Computed values

Sr$_2$Au$_4$ZnAgAl$_4$ [C2/m, #12], at 0.5 GPa by r²SCAN → lattice constant a 16.77 Å, lattice constant b 4.395 Å, lattice constant c 7.609 Å, density 8.264 g/cm³, mean distance to the nearest neighbour 2.722 Å, shortest distance from Al to its first shell of neighbours 2.532 Å
La2AsTe [R-3m] by r²SCAN → density of states within about 0.2 eV of the Fermi level 0.441 states/eV per atom, mean Fermi velocity 5.387 10⁵ m/s
MoRu2IrAl2 [I4mm] by r²SCAN+SOC (remark: doubtful) → energy of mixing from MoIr3Al2 and MoRu3Al2 in the P4/mmm structure -22.50 meV/atom
ScInO$_2$ClBr [Pmm2, #25] by MACE-MPA-0+D3(BJ) (machine-learned potential) → highest zone-centre vibration of the computed cell 583.9 cm⁻¹, energy of mixing from Sc2O2ClBr and In2O2ClBr in the Pmm2 structure 34.07 meV/atom